Simulation summary

r2SCAN on HSE06 geometries predicts that Mg on B's site in BN (F-43m) (charge +1, spin 1, about C3v symmetry, nucleus: B with 4 N at 1.56 to 1.57 Å, 2.77 Å from the atom with the most spin, mean of 3 alike) (remark: probably depends on the cell's size) has a ¹¹B quadrupolar coupling constant CQ of -0.08 MHz and a local spin population from Voronoi analysis of -0.003 electrons.